DFT results

formula & space group & functional & remark & vt (polycrystal) [km/s] & elastic Debye temperature θD [K] \\
\hline
Bi3GaAl2Cd3Te3 & Cm & SevenNet-l3i5 (machine-learned potential) & - & 1.378 & 141.2 \\
RhRaF6 & R-3m & PBEsol & - & 1.821 & 246.1 \\
Bi4Ir4TeS3 & R3 & PET-OMAD-S (machine-learned potential) & - & 2.369 & 287.7 \\
TaCuAgLiTe4 & P222 & r2SCAN & - & 1.262 & 132.2 \\
PtPdLa2Mg4 & Amm2 & r2SCAN & - & 2.154 & 249.7 \\
BiFe2SbO8 & Immm & PET-OMat-S (machine-learned potential) & not the ground state & 3.295 & 478.2 \\
Ga3HgAgBa & P63/mmc & r2SCAN & - & 1.778 & 209.1 \\
NiCu3Co16Ti4 & P-43m & PET-OMat-S (machine-learned potential) & - & 3.014 & 437.9 \\
BiCuSF2 & Cmcm & PBEsol & - & 1.524 & 197.1 \\
Sr6AsP2At3 & C2/m & r2SCAN & - & 1.954 & 194.4 \\
TiK2Br4I2 & C2/m & PBEsol & - & 0.940 & 98.11 \\
Mo5TiN6 & I4/mmm & MACE-MPA-0 (machine-learned potential) & - & 3.545 & 517.1 \\
AlInB4N2Sb4 & Cm & MACE-MPA-0 (machine-learned potential) & - & 2.397 & 307.3 \\
Cu3Al2GaTe6 & P31m & PET-OMat-S (machine-learned potential) & - & 1.865 & 204.2 \\
AlTi3P & Cmcm & PBEsol & - & 3.584 & 470.3 \\
Al2Sr4Ge2AsP & Pm & PBEsol & - & 2.280 & 247.6 \\
B5P2AsSb2 & P1 & HSE03 & - & 5.042 & 679.8 \\
Zn2AuAg3Pd4 & Amm2 & PET-OMAD-S (machine-learned potential) & - & 2.030 & 275.3 \\
VCo2Ni3 & Cm & SevenNet-0 (machine-learned potential) & - & 2.541 & 383.4 \\
Ta2V2GaGe & C2/m & r2SCAN & - & 3.176 & 425.8 \\
Ag6Eu2SrSi6 & Fmmm & MACE-MPA-0 (machine-learned potential) & - & 2.370 & 288.8 \\
Hg4PoTe3 & Pm-3m & PET-MAD-S 1.6 (machine-learned potential) & - & 1.353 & 147.5 \\
Al3AgNiCo & I4/mmm & HSE06 & - & 2.397 & 341.4 \\
Ba2SrSTeSe & Pm & SevenNet-0 (machine-learned potential) & - & 2.008 & 201.3 \\
Ni2VTiSi3Ge & C2/m & MACE-MPA-0 (machine-learned potential) & doubtful: it relaxed to a cell whose proportions differ from the given one's by over 8% & 3.004 & 432.4 \\
Ag2Au2Ti5Zr3 & Imm2 & EAM (force field) & doubtful: it relaxed to a cell whose proportions differ from the given one's by over 8% & 1.774 & 222.7 \\
Ba2FeCu3Ga10 & Cm & PET-OMat-S (machine-learned potential) & - & 2.326 & 286.6 \\
PdV6Ta2 & Immm & PET-OMat-S (machine-learned potential) & - & 2.205 & 302.5 \\
Al3Ni2CoZr2Hf & Amm2 & SevenNet-0 (machine-learned potential) & doubtful: it relaxed to a cell whose proportions differ from the given one's by over 8% & 1.410 & 190.2 \\
SnZn2GeAs4 & I-4 & LDA & - & 2.543 & 293.8 \\
Ga2AgNaTe4 & I-4 & PBEsol & - & 1.252 & 133.4 \\
Ga3Co2Mn & P4/mmm & PBEsol & - & 2.975 & 433.9 \\